Computed values

DFT (PBEsol) run on rock-salt cesium chloride(110), 12.2 Å film finished: specific surface energy = 0.20 J m⁻²
PET-MAD-S 1.6 (machine-learned potential) run on rock-salt barium telluride(110) [Fm-3m], 14.7 Å film finished: specific surface energy = 0.58 J m⁻²
SevenNet-0 (machine-learned potential) run on 3R-calcium disilicide(11-20), 9.5 Å film finished: specific surface energy = 0.78 J m⁻²
DFT (PBE) run on CsCl-type LuAu(110), 10.0 Å film finished: specific surface energy = 1.04 J m⁻²
MACE-MPA-0+D3(BJ) (machine-learned potential) run on ordered Cd0.5Mg0.5Te(11-20) [P3m1], 9.3 Å film finished: specific surface energy = 0.37 J m⁻²
MACE-MPA-0 (machine-learned potential) run on FeB-type manganese monoboride(001) [Pnma], 6.2 Å film finished: specific surface energy = 2.98 J m⁻²
DFT (PBEsol) run on B2 GaCo [Pm-3m], (110) surface, 12.2 Å film (remark: doubtful: it includes the strain energy of another functional's geometry) finished: specific surface energy = 1.76 J m⁻²
revTPSS run on chalcopyrite lithium indium diselenide(110), 8.4 Å film (remark: doubtful: it includes the strain energy of another functional's geometry) finished: specific surface energy = 0.39 J m⁻²